[rev-vdW-DF2] CuF/Cu(111) adsorption system: shortest copper-copper bond from adsorbate to surface = 2.35 Å, minimum adsorbate–surface F–Cu distance = 2.07 Å, Cu–F bond length in the adsorbate = 1.93 Å
[transition-state theory on rev-vdW-DF2//r2SCAN+rVV10] amorphous SiO2 with 4.1 OH per nm², reaction O-[C4H12NSi]* + Hf(MeCp)2Me2 → O-Hf(MeCp)2Me* + [C4H12NSi]Me (Hf(MeCp)2Me2 = dimethylbis(methylcyclopentadienyl)hafnium) at a full inhibitor layer of bis(dimethylamino)dimethylsilane (bound by SiMe2(NMe2)2 + H* → SiC4H12N* + C2H7N; 2.1 per nm²), less one molecule per cell,, 1.45 nm² cell, gas at 10 Pa (remark: not checked against measurements; a higher saddle may lie on the way; from a constrained structure, not a true saddle; one patch of a glass that a learned potential made; the reference layer relaxed to a lower form; the slab has a lower form; the true top may be higher; with estimated vibrations): log10 of the rate constant from the adsorbed state in s⁻¹ at 250 °C = -15.3
[LC-ωPBE] dangling bond of Si3≡Si• type near the Si(001)/SiO2 interface (model 3), 0.8 Å into the Si from interface 2, total charge 0, reaction: Si• + H2 → Si-H + H (remark: one path at one site in one model; the same calculation in HSE06 missed its lab check): initial-state energy relative to the isolated neutral dangling bond and gas-phase H2 = 0.30 eV, transition-state energy relative to the isolated neutral dangling bond and gas-phase H2 = 1.28 eV, reaction energy from isolated reactants to isolated products = 1.03 eV
[harmonic transition-state theory on optB88-vdW//rev-vdW-DF2] RuO(OH)* dissociation into RuO* and OH* on Ru(10-11) (remark: the same calculation in rev-vdW-DF2 missed its lab check on barriers): log10 k_fwd (s⁻¹) at 200 °C = 6.3, log10 k_fwd (s⁻¹) at 300 °C = 7.5, log10 k_fwd (s⁻¹) at 400 °C = 8.3, base-10 logarithm of the per-site reverse rate constant in s⁻¹ at 300 °C and unit coverages = 8.8
[r2SCAN+rVV10//rev-vdW-DF2] adsorbed (CH3)3CN on the (110) surface of tungsten, 1.78 nm² cell (remark: not checked against measurements): average formation energy per adsorbate at a coverage of 0.6 nm⁻², relative to gas-phase CH4, NH3 and H2 = 0.74 eV, average formation energy per adsorbate at a coverage of 1.1 nm⁻², relative to gas-phase CH4, NH3 and H2 = 0.70 eV, average formation energy per adsorbate at a coverage of 1.7 nm⁻², relative to gas-phase CH4, NH3 and H2 = 0.69 eV, average formation energy per adsorbate at a coverage of 2.2 nm⁻², relative to gas-phase CH4, NH3 and H2 = 0.67 eV, average formation energy per adsorbate at a coverage of 2.8 nm⁻², relative to gas-phase CH4, NH3 and H2 = 0.83 eV, average formation energy per adsorbate at a coverage of 3.4 nm⁻², relative to gas-phase CH4, NH3 and H2 = 1.02 eV
[r2SCAN with a full core hole] amorphous InGaZnO4 quenched at 270 K/ps, O atom (neighbours Zn at 1.90 Å (which has 4 O), Zn at 1.97 Å (4 O), Zn at 2.01 Å (4 O), In at 2.27 Å (6 O)), defect-free, quenched sample 3, 1 eV broadening, energy scale calibrated to ZnO's measured peak (remark: not checked against measurements; a learned potential made the glass): O K-edge absorption cross section at the 1st of 3 peaks = 1.08 Mb, absolute height of the 2nd of 3 peaks in the oxygen K-edge absorption spectrum = 0.80 Mb, peak absorption cross section σ_peak at the oxygen K edge (3rd peak out of 3) = 0.37 Mb
[GGA-PBEsol] polar Pca2₁ HfO2 containing Al on 18.8% of cation sites together with compensating O-site vacancies on 4.69% of O sites, stress-free, one quasi-random Hf26Al6O61 cell, uniform polarization reversal with oxygen crossing the cation planes, through Pbcm (remark: the same calculation in r2SCAN+rVV10 missed its lab check; the polar phase is strongly distorted; real films switch at far lower fields): forward intrinsic coercive field (maximum-slope estimate from the switching path) = 18.9 MV/cm, Ec (intrinsic, max. path slope, backward) = 19.7 MV/cm
[r2SCAN+rVV10] 2H-MoSe2 (P63/mmc), Zr on Mo's site (remark: the spin is unsure): no. of unpaired electrons for defect charge -1 = 1, no. of unpaired electrons for defect charge -2 = 0.0, Zr site-projected magnetic moment inside the PAW augmentation sphere, defect charge -1 = 0.07 Bohr magnetons
[r²SCAN] amorphous In-Ga-Zn oxide (In:Ga:Zn = 1:4:1), O atom (bonded to 2 In and 1 Zn; to 2 In, 1 Ga and 1 Zn without the defect; 3.10 Å from the defect) at interstitial H (charge -1; as a hydroxyl; nearest metals Ga at 2.4 Å, Ga at 2.4 Å, Ga at 2.5 Å, In at 2.7 Å and In at 2.9 Å) (remark: such values missed their lab check; a learned potential made the glass; metals trap two of the electrons, and in HSE06 such forms are almost never as stable as charge +1; includes a lasting rearrangement of the glass): ¹⁷O C_Q = 4.88 MHz, quadrupolar asymmetry = 0.30
[r2SCAN+rVV10] amorphous Al2O3 (7.2 F nm⁻²), reaction Al* + 3 F* + 3 Hhfac(g) → Al vacancy + Al(hfac)3(g) + 3 HF(g) at a top Al atom (originally bonded to 2 O and 2 F), 1.11 nm² cell (remark: this method missed its lab check on which materials etch; one patch of a glass that a learned potential made; the surface is metastable, as it has a lower form): net reaction energy per atom removed = 1.77 eV
[DD-r2SCAN] monoclinic hafnium(IV) oxide (#14), P substitutional on Hf (P_Hf), net spin 0 μB at charge +1 and 1 μB at charge 0, in a metastable form at charge +1 (remark: one charge is never the lowest (negative U); one vibration describes it poorly; such values missed their lab check): mean number of phonons emitted (Huang–Rhys factor) on relaxing in charge state +1 from the charge 0 geometry = 40, accepting-mode phonon energy ħΩ for charge state +1, along the +1/0 configuration coordinate = 70 meV, accepting-mode phonon energy ħΩ for charge state 0, along the +1/0 configuration coordinate = 33 meV
[PBEsol on HSE06 geometries] elemental silicon, Sn–N defect pair (Sn_Si–N_i), charge 0, spin 1/2, about Cs symmetry, nucleus: Si with 4 Si at 2.29 to 2.36 Å, 2.29 Å from the atom with the most spin, mean of 2 alike (remark: sensitive to the k-mesh; the isotropic part lacks core polarization): ²⁹Si isotropic hf coupling (Axx + Ayy + Azz)/3 = -12.5 MHz, ²⁹Si anisotropic HFCC A_aniso (A∥ = A_iso + 2A_aniso) = -1.24 MHz
[r²SCAN] indium gallium oxide (amorphous, 1 In per 1 Ga), O atom (bonded to 2 In and 1 Ga; 2.88 Å from the defect) at an O vacancy holding two H (charge +2; as one H on metal and a hydroxyl; the missing O was bonded to 1 In and 2 Ga; nearest metals In at 2.0 Å, Ga at 2.2 Å, Ga at 2.2 Å, Ga at 3.2 Å and In at 3.3 Å) (remark: such values missed their lab check; a learned potential made the glass; the structure isn't a minimum in HSE06): ¹⁷O C_Q = 3.55 MHz, quadrupolar asymmetry = 0.50
[B3LYP-D4/C-PCM with 12 explicit outer waters] monocation [Ga(S2O3)(H2O)5]⁺ in water solution, octahedral, singlet, ligand bound by 1 S; ligand, in any protonation state: thiosulfate: mean Ga–S_ligand bond distance = 2.374 Å, mean Ga–O(aqua) distance = 2.038 Å, total number of HBs donated to the outer solvating waters = 8, number of H-bonds accepted by the solute from the outer waters = 5
[optB88-vdW//rev-vdW-DF2] CH2CC* → CHCC* + H* on Ni(111) (remark: the same calculation in rev-vdW-DF2 missed its lab check): transition-state energy relative to the adsorbed reactant = 1.01 eV
[HSE] disilicon dinitride oxide (#36), Ga substitutional on Si (Ga_Si): nearest-neighbour distance dNN of Ga (neighbour: N), charge -3 = 1.95 Å, Δr(Ga) from the lattice site, q = -3 = 0.45 Å
[r2SCAN+rVV10] bare Ti(0001), reaction MoCl5 → MoCl4* + Cl* (dissociative adsorption), 1.19 nm² cell (remark: not checked against measurements; r2SCAN+rVV10's magnetism here may be an artefact): E_ads before reaction (negative = bound) = -8.86 eV, reaction energy relative to the separated reactants = -10.76 eV
[B2GP-PLYP-D3(BJ)//ωB97X-D3(BJ)] the gas-phase dissociative ionization e⁻ + Fe(PF3)2 → Fe(PF3)⁺ + PF3 + 2 e⁻ (remark: not checked against measurements; spin-contaminated): 0 K thermochemical limit for the reaction = 7.52 eV
[rev-vdW-DF2//r2SCAN+rVV10] Cu2O(100) model of the Cu native oxide, with 5.6 bridging OH sites per nm², reaction O-[C4H12NSi]* + HfCl4 → O-HfCl3* + [C4H12NSi]Cl at a full inhibitor layer of bis(dimethylamino)dimethylsilane (bound by SiMe2(NMe2)2 + H* → SiC4H12N* + C2H7N; 1.4 per nm²), 1.43 nm² cell (remark: not checked against measurements): TS energy relative to separated reactants = 0.69 eV, activation barrier relative to the adsorbed state = 1.91 eV, final-state energy with products adsorbed, relative to reactants at infinite separation = -0.79 eV, reaction energy between isolated reactants and isolated products = -0.12 eV
[r2SCAN with a full core hole] amorphous oxide with a metal composition of In:Ga:Zn = 1:1:2, O atom (of a hydroxyl; neighbours Zn at 2.13 Å (which has 4 O), In at 2.17 Å (5 O), In at 2.39 Å (5 O); H at 1.018 Å; 1.02 Å from the defect) at interstitial H (charge +1; as a hydroxyl; nearest metals In at 2.5 Å, Zn at 2.5 Å, In at 2.7 Å, In at 2.7 Å and Zn at 2.7 Å), 1 eV broadening, energy scale calibrated to ZnO's measured peak (remark: such values missed their lab check; a learned potential made the glass): O K-edge absorption onset at a cross section of 0.25 Mb = 533.12 eV, center of gravity of the O K-edge absorption from 528 to 548 eV = 539.11 eV, O K-edge XAS peak position (1st of 3 peaks) = 534.5 eV, photon energy of O K-edge absorption peak 2 of 3 = 539.5 eV, O K-edge absorption peak energy (3rd of 3 peaks) = 546.0 eV
[HSE] 3C-carborundum (#216), N interstitial (N_i), in the lowest form on its migration path (remark: a rival form or path lies close; not checked against measurements): minimum principal component of the elastic dipole tensor for q = 0 (positive = expansive) = 8.9 eV, middle principal value of the elastic dipole tensor Pij at q = 0 (positive = expands the crystal) = 12.3 eV, largest principal value of the elastic dipole tensor in charge state 0 (positive for lattice expansion) = 28.1 eV
[ωB97X-D3(BJ)] gaseous Ru(O)H⁺, triplet, cation of: hydridooxoruthenium (remark: a ground state's spin is unsure): Ru-O internuclear distance = 1.612 Å, Ru-H internuclear distance = 1.573 Å, H-Ru-O bond angle = 106 degrees
[r2SCAN+rVV10] one He atom on suspended graphene with a hexagonal hexavacancy whose 6 edge carbons are substituted with N, at the transition state for passing through: highest harmonic vibrational frequency of the guest (sheet fixed) = 211 cm⁻¹, 2nd highest harmonic vibrational frequency of the guest (sheet fixed) = 185 cm⁻¹, ν_imag along the path (sheet atoms frozen) = 116 cm⁻¹
[ωB97M-V/SMD//B3LYP-D4 with no outer waters] aqueous conversion of [Ca(C3H2O4)(H2O)7] (square antiprismatic, singlet, ligand bound by 1 carboxyl O) to [Ca(C3H2O4)(H2O)6] (capped trigonal prismatic, singlet, ligand bound by 1 carboxyl O), balanced by liquid water; ligand, in any protonation state: malonate (remark: not checked against measurements): standard Gibbs energy difference (products − reactants) at 25 °C = 0.4 kJ/mol